Computed values

Ge₃N₈Si₃ (space group P6̄), O-for-N substitution (next to 3 Ge), site fraction 1/16 by vdW-DF-cx (remark: doubtful) -> total spin moment ms of the cell 0.499 μB, maximum local spin moment 0.059 μB
GeSSnTe (space group R3m), Al-for-Sn substitution, site fraction 1/7 by PW91 -> total spin moment ms of the cell 0.928 μB, maximum local spin moment 0.123 μB
Cd₄S₃Se₂Zn (space group Cm), As-for-S substitution (site 1 of 3), site fraction 1/9 by vdW-DF (remark: doubtful: the moment doesn't fit the electron count, so bands are partly filled on this k-mesh) -> total spin moment ms of the cell 0.503 μB, maximum local spin moment 0.193 μB
AlPS4 (space group P-42c), Zn substituting for Al, 1 in 4 by PBEsol+D3(BJ) (remark: doubtful) -> total spin moment ms of the cell 0.000 μB, maximum local spin moment 0.000 μB
GeMg₂O₆Ti (space group R3), Bi-for-Ti substitution, site fraction 1/4 by revPBE -> total spin moment ms of the cell 1 μB, maximum local spin moment 0.189 μB
AlGaO₃ (space group R3̄), neutral Ga vacancy, supercell size: 40 atoms by PBEsol -> total spin moment ms of the cell 2.999 μB, maximum local spin moment 0.380 μB
Ga2SeS (space group P63mc), P substituting for S, under -1.5% of biaxial strain in the (0001) plane, 1 in 8 by PBE+D4 (remark: doubtful: the moment doesn't fit the electron count, so bands are partly filled on this k-mesh) -> total spin moment ms of the cell 0.556 μB, maximum local spin moment 0.146 μB
zirconium oxide (space group Ccce), N-for-O substitution, -3.6% equibiaxial strain parallel to (110), N doping level 6.25% by AM05 -> total spin moment ms of the cell 1 μB, maximum local spin moment 0.423 μB
GeN₄Si₂ (space group I4̄2d), Al-for-Ge substitution, site fraction 1/4 by PBEsol -> total spin moment ms of the cell 0.999 μB, maximum local spin moment 0.031 μB
Al₂Ga₂PSb₃ (space group P4̄m2), neutral Sb vacancy (next to 2 Al and 2 Ga), supercell size: 32 atoms by PBEsol (remark: doubtful) -> total spin moment ms of the cell 0.185 μB, maximum local spin moment 0.012 μB
CaO₆Zn₅ (space group P3m1), neutral Zn vacancy (site 4 of 5), supercell size: 36 atoms by PBEsol (remark: doubtful: the moment doesn't fit the electron count, so bands are partly filled on this k-mesh) -> total spin moment ms of the cell 1.216 μB, maximum local spin moment 0.240 μB
CdO₃Zn₂ (space group P3m1), neutral Cd vacancy, supercell size: 24 atoms by PBE -> total spin moment ms of the cell 1.969 μB, maximum local spin moment 0.355 μB
Se₂SnZn (space group Pm), Sb-for-Sn substitution, site fraction 1/8 by PBE -> total spin moment ms of the cell 1 μB, maximum local spin moment 0.619 μB
CaSeO4 (space group I41/a), F substituting for O, 1 in 16 by r²SCAN+D3(BJ) -> total spin moment ms of the cell 1 μB, maximum local spin moment 0.171 μB
V2Cl3Br3, S substituting for Cl in a sheet, 16.7% S by PBE -> total spin moment ms of the cell 7 μB, maximum local spin moment 1.720 μB
GaAlP2 (space group R3m), Hg substituting for Al (site 2 of 2), 1 in 8 by LDA (remark: doubtful: the moment doesn't fit the electron count, so bands are partly filled on this k-mesh) -> total spin moment ms of the cell 0.546 μB, maximum local spin moment 0.050 μB
orthorhombic tridymite (SiO2) (space group C2221), As substituting for O (site 2 of 3), 12.5% As by PBEsol -> total spin moment ms of the cell 1 μB, maximum local spin moment 0.398 μB
tetragonal germanium oxide, P-for-O substitution, 6.25% P-doped by r²SCAN -> total spin moment ms of the cell 1 μB, maximum local spin moment 0.436 μB
In₄SSe₂Te (space group P3m1), neutral In vacancy (site 3 of 4), supercell size: 32 atoms by PBE+D3(BJ) (remark: doubtful: the moment doesn't fit the electron count, so bands are partly filled on this k-mesh) -> total spin moment ms of the cell 0.585 μB, maximum local spin moment 0.040 μB
Cd₂MgTe₃ (space group P3m1), Sb-for-Te substitution (next to 4 Cd), site fraction 1/12 by HSE06 (remark: doubtful: a missing or small moment may come from starting with too little spin, or none) -> total spin moment ms of the cell 0.000 μB, maximum local spin moment 0.000 μB
NaCl-type sodium hydride, neutral H vacancy, supercell size: 32 atoms by PBE -> total spin moment ms of the cell 1 μB, maximum local spin moment 0.020 μB
AlCu₂GaO₄ (space group P3̄m1), neutral Cu on the Al site, biaxial ε∥ = -1.2% on (0001), 32 atoms/cell by PBEsol (remark: doubtful: the moment doesn't fit the electron count, so bands are partly filled on this k-mesh) -> total spin moment ms of the cell 1.685 μB, maximum local spin moment 0.710 μB
trisodium antimonate (space group P2/c), N-for-O substitution (5-fold site), 12.5% N-doped by PBE -> total spin moment ms of the cell 1 μB, maximum local spin moment 0.557 μB
spinel zinc indate, neutral In vacancy, supercell size: 28 atoms by LDA (remark: doubtful) -> total spin moment ms of the cell 3 μB, maximum local spin moment 0.421 μB
Pb2ZnO3 (space group P4mm), Tl substituting for Pb (site 1 of 4), 12.5% Tl by LDA (remark: doubtful) -> total spin moment ms of the cell 0.000 μB, maximum local spin moment 0.000 μB
Ga₄SSe₃ (space group P3m1), Sb-for-Se substitution (site 1 of 3), biaxial ε∥ = +2% on (0001), doping level 1/12 by LDA (remark: doubtful) -> total spin moment ms of the cell 0.197 μB, maximum local spin moment 0.073 μB
CsHClF (space group Ima2), S substituting for Cl, 1 in 8 by r²SCAN+D4 -> total spin moment ms of the cell 1 μB, maximum local spin moment 0.256 μB
InGaS2, neutral Ga vacancy in a sheet, 36-atom cell by PBEsol (remark: doubtful: the moment doesn't fit the electron count, so bands are partly filled on this k-mesh) -> total spin moment ms of the cell 0.505 μB, maximum local spin moment 0.030 μB
MgN₄Si₂Zn (space group Pc), neutral Si vacancy (site 1 of 2), supercell size: 32 atoms by LDA (remark: doubtful: the moment doesn't fit the electron count, so bands are partly filled on this k-mesh) -> total spin moment ms of the cell 2.928 μB, maximum local spin moment 0.665 μB
CdSn5S6 (space group Pm), In substituting for Sn (site 3 of 5), 1 in 10 by rVV10 (remark: doubtful) -> total spin moment ms of the cell 0.437 μB, maximum local spin moment 0.059 μB
Ga4AlAs5 (space group R3m), neutral As vacancy (site 4 of 5), 40-atom cell by PBEsol (remark: doubtful: the moment doesn't fit the electron count, so bands are partly filled on this k-mesh) -> total spin moment ms of the cell 0.852 μB, maximum local spin moment 0.056 μB
manganous oxide (space group R3̄m), neutral O vacancy, supercell size: 28 atoms by r²SCAN -> total spin moment ms of the cell 0.000 μB, maximum local spin moment 4.449 μB